{"compound": "reaction Ru(C2H5)Cp(CO)2(g) + 16/3 O3(g) → Ru(s) + 9 CO2(g) + 5 H2(g)", "method": "ωB97M-V with measured sublimation enthalpies", "remark": "this method missed its lab check", "reaction enthalpy at 298 K [eV]": -44.09}
{"compound": "reaction Rh(acac)3(g) + 24 O3(g) → Rh(s) + 15 CO2(g) + 21/2 H2(g) + 24 O2(g)", "system": "acac: acetylacetonate", "method": "ωB97M(2) with measured sublimation enthalpies", "remark": "the same calculation in ωB97M-V missed its lab check", "reaction enthalpy at 298 K [eV]": -93.32}
{"compound": "the reaction Ir(C2H4)2Cp(g) + 37/4 O2(g) → Ir(s) + C2H4(g) + 7 CO2(g) + 9/2 H2O(g)", "method": "ωB97M-V with measured sublimation enthalpies", "remark": "this method missed its lab check", "reaction enthalpy at 298 K [eV]": -40.75}
{"compound": "MoBr₄(g) + 2 BH₃(g) → Mo(s) + 2 BHBr₂(g) + 2 H₂(g)", "method": "ωB97M-V with measured sublimation enthalpies", "remark": "this method missed its lab check", "reaction enthalpy at 298 K [eV]": -3.17}